Computed values

* Ti3C2 (P-3m1): r2SCAN ρ_calc 4.612 g/cm3, mean NN distance 2.098 Å, cell parameter a 3.088 Å, cell length c 7.307 Å, d_avg (Ti site to first-shell neighbours) 2.136 Å